Compound  Symmetry  System  Functional  Atomic volume [A^3/atom]
ordered Ba0.5Sr0.5Mg0.5Zn0.5Si  Pm  2 + 2 superlattice  PET-OMAD-S (machine-learned potential)  25
GaAlSe2Te  R3m  -  PET-OMAD-S+D3(BJ) (machine-learned potential)  23